{"formula": "KLuFeS3", "sg": "Cm", "xc": "r2SCAN", "closest Fe–S contact distance [angstrom]": 2.27, "closest Lu–S contact distance [angstrom]": 2.63, "closest K–S contact distance [angstrom]": 3.16}
{"formula": "Ag2GaSnSe4", "sg": "I-4", "xc": "r²SCAN+rVV10", "bulk resistivity times mean free path along the axis where the product is largest [×10⁻¹⁶ Ω m²]": 78.8, "current spin polarization [%]": -19}
{"formula": "LiCu2UCl8", "sg": "P-1", "xc": "r²SCAN+U", "effective mass of electrons [m0]": 6.80}
{"formula": "Hf2SiP3", "sg": "P-4m2", "xc": "r2SCAN", "unscreened intraband plasma energy [eV]": 4.13, "minimum principal-axis bare plasma energy ħω_p,min [eV]": 1.92, "lowest plasmon energy ħω_pl [eV]": 20.06, "α_s (opaque sample) [%]": 49, "T_vis of a 10 nm film [%]": 25, "spectral width of the hyperbolic regime [eV]": 0.00}